First-principles data

| crystal | symmetry | system | method | surface energy [J/m^2] |
|---|---|---|---|---|
| RhSn4(110) surface | I41/acd, No. 142 | 4.4 Å thick layer | r2SCAN | 0.67 |